Formula; Case; Method; Remark; Result
an extra Co atom in amorphous SiO2 of ordinary density, built by bond switching; charge 0, mean over cells' lowest sites; r²SCAN; the glass is a bond-switching model; "Bader charge of Co 0.43 e; net spin moment 1 μB"
bare (0001)-oriented cobalt surface; "surface Co atom (bonded to H and 9 Co; level with the adsorbate-free surface's top heavy atom; one of 2 alike) beside the adsorbed product of the step AlHMe2 → AlMe2* + H*, adsorbate coverage of 1.19 per nm²"; r2SCAN on r2SCAN+rVV10 geometries; the product may have lower forms; "Bader charge of Co (ground state) 0.06 e; Bader charge of Co (with the core hole, counting its charge) -0.05 e; local spin moment of Co (ground state) 1.83 μB; local spin moment of Co (with the core hole) 0.48 μB"
Co atom inserted into amorphous GeS2; charge -1 e, most stable site in each amorphous cell, cell-averaged; r²SCAN; "a learned potential made the glass; the guest binds to a flaw of the glass in some cells"; "Bader charge of Co 0.71 e; net spin moment 2 μB"